Simulation summary

orthorhombic Cs2CdTe2 in Ibam, No. 72, using the Fr2CdTe2 cell parameters / PBEsol / min. optical phonon freq. at Γ (imag. as negative): 35.39 1/cm / average high-frequency dielectric constant: 4.774 / static refractive index n(0) averaged over directions: 2.185